Calculated properties

a-InGaZnO (In:Ga:Zn = 1:2:1), O atom (bonded to 1 In, 1 Ga and 1 Zn; 3.28 Å from the defect) at an O vacancy with one H 3.9 Å away (charge -1; as H on metal; the missing O was bonded to 1 In, 2 Ga and 1 Zn; the metals nearest to the vacant site are Ga at 1.8 Å, In at 2.0 Å, In at 2.2 Å, Zn at 2.5 Å and In at 3.2 Å)
functional: HSE06 on r2SCAN geometries
remark: such values missed their lab check; a learned potential made the glass; the structure isn't a minimum in HSE06; metals trap two of the electrons, and in HSE06 such forms are almost never as stable as charge +1
C_Q (e²qQ/h) of ¹⁷O: 5.18 MHz

a-InGaZnO (In:Ga:Zn = 2:1:1), O atom (bonded to 4 In at 2.14 to 2.58 Å), defect-free, melt-quenched sample 8
functional: LAK on r2SCAN geometries
remark: such values missed their lab check; a learned potential made the glass
C_Q (e²qQ/h) of ¹⁷O: 1.85 MHz

a-InGaZnO (In:Ga:Zn = 1:4:1), O atom (bonded to 2 Ga and 1 Zn; 3.02 Å from the defect) at an O vacancy (charge 0; the missing O was bonded to 1 In and 2 Ga; nearest metals Ga at 1.8 Å, In at 1.8 Å, Ga at 2.6 Å, Ga at 3.3 Å and Ga at 3.3 Å)
functional: LAK on r2SCAN geometries
remark: such values missed their lab check; a learned potential made the glass
C_Q (e²qQ/h) of ¹⁷O: 4.23 MHz

amorphous In-Ga-Zn oxide (In:Ga:Zn = 1:3:2), O atom (neighbours Ga at 1.85 Å (which has 4 O), Ga at 1.89 Å (4 O), Ga at 1.98 Å (5 O), In at 2.49 Å (6 O); 2.43 Å from the defect) at an O vacancy (charge +2; the missing O was bonded to 1 In, 2 Ga and 1 Zn; nearest metals In at 2.0 Å, Ga at 2.3 Å, Zn at 2.4 Å, Ga at 2.4 Å and In at 2.7 Å)
functional: HSE06 on r2SCAN geometries
remark: such values missed their lab check; a learned potential made the glass; includes a lasting rearrangement of the glass
C_Q (e²qQ/h) of ¹⁷O: 3.81 MHz
quadrupolar asymmetry parameter η_Q: 0.29

a-InGaZnO (In:Ga:Zn = 2:3:1), O atom (bonded to 1 In and 2 Ga; 3.75 Å from the defect) at an O vacancy holding two H (charge +2; as one H on metal and a hydroxyl; the missing O was bonded to 2 In and 1 Ga; nearest metals Ga at 1.8 Å, In at 2.1 Å, In at 2.5 Å, Ga at 2.9 Å and Zn at 3.1 Å)
functional: HSE06 on r2SCAN geometries
remark: such values missed their lab check; a learned potential made the glass
C_Q (e²qQ/h) of ¹⁷O: 4.71 MHz

amorphous In2O3, O atom (bonded to 3 In; 2.75 Å from the defect) (the higher in coupling of 2 such) at interstitial H (charge -1; as H on metal; nearest metals In at 2.1 Å, In at 2.2 Å, In at 2.4 Å, In at 2.5 Å and In at 3.2 Å)
functional: DFT-r2SCAN
remark: such values missed their lab check; a learned potential made the glass; usually not the lowest form at this charge; includes a lasting rearrangement of the glass
C_Q (e²qQ/h) of ¹⁷O: 5.72 MHz
quadrupolar asymmetry parameter η_Q: 0.29

a-In-Zn-O (cation ratio In:Zn = 1:3), O atom (neighbours Zn at 1.85 Å (which has 3 O), Zn at 1.89 Å (4 O), Zn at 1.89 Å (4 O); 3.74 Å from the defect) at an O vacancy (charge 0; the missing O was bonded to 1 In and 3 Zn; nearest metals Zn at 1.8 Å, Zn at 1.9 Å, In at 2.2 Å, Zn at 2.8 Å and Zn at 3.4 Å)
functional: DFT-r2SCAN
remark: such values missed their lab check; a learned potential made the glass
C_Q (e²qQ/h) of ¹⁷O: 3.39 MHz
quadrupolar asymmetry parameter η_Q: 0.71

a-In-Zn-O (cation ratio In:Zn = 2:1), O atom (bonded to 1 In and 2 Zn; 2.92 Å from the defect) at interstitial H (charge +1; as a hydroxyl; nearest metals Zn at 2.5 Å, In at 2.6 Å, In at 2.6 Å, Zn at 2.7 Å and In at 2.8 Å)
functional: HSE06 on r2SCAN geometries
remark: such values missed their lab check; a learned potential made the glass
C_Q (e²qQ/h) of ¹⁷O: 4.09 MHz

a-InGaZnO (In:Ga:Zn = 1:3:6), O atom (neighbours Ga at 1.84 Å (which has 4 O), Zn at 1.91 Å (4 O), Zn at 1.96 Å (4 O); 3.57 Å from the defect) at an O vacancy holding one H (charge -1; as H on metal; the missing O was bonded to 2 Ga and 1 Zn; nearest metals Ga at 1.7 Å, Zn at 1.9 Å, Ga at 2.5 Å, Zn at 3.2 Å and Ga at 3.3 Å)
functional: DFT-r2SCAN
remark: such values missed their lab check; a learned potential made the glass; it may ionize in a larger cell; metals trap two of the electrons, and in HSE06 such forms are almost never as stable as charge +1
C_Q (e²qQ/h) of ¹⁷O: 3.12 MHz
quadrupolar asymmetry parameter η_Q: 0.21

amorphous Ga-Zn oxide (Ga:Zn = 1:5), O atom (bonded to 2 Ga and 1 Zn; 3.26 Å from the defect) at interstitial H (charge -1; as H on metal; nearest metals Zn at 1.6 Å, Zn at 1.7 Å, Zn at 2.8 Å, Zn at 3.1 Å and Zn at 3.2 Å)
functional: LAK on r2SCAN geometries
remark: such values missed their lab check; a learned potential made the glass; usually not the lowest form at this charge; includes a lasting rearrangement of the glass; the sign means little, as η is near 1
C_Q (e²qQ/h) of ¹⁷O: 4.40 MHz

a-In-Ga-O (cation ratio In:Ga = 2:1), O atom (bonded to 2 In and 2 Ga at 1.85 to 2.29 Å), defect-free, melt-quenched sample 8
functional: r2SCAN with semicore states
remark: such values missed their lab check; a learned potential made the glass
C_Q (e²qQ/h) of ¹⁷O: -2.39 MHz

a-InGaZnO (In:Ga:Zn = 3:1:1), O atom (bonded to 3 In and 1 Zn; 2.97 Å from the defect) at an O vacancy with one H 4.0 Å away (charge -1; as H on metal; the missing O was bonded to 2 In and 2 Zn; the metals nearest to the vacant site are Ga at 1.6 Å, In at 1.6 Å, Zn at 2.1 Å, Ga at 3.2 Å and Zn at 3.4 Å)
functional: DFT-r2SCAN
remark: such values missed their lab check; a learned potential made the glass; it may ionize in a larger cell; metals trap two of the electrons, and in HSE06 such forms are almost never as stable as charge +1
C_Q (e²qQ/h) of ¹⁷O: 2.84 MHz
quadrupolar asymmetry parameter η_Q: 0.14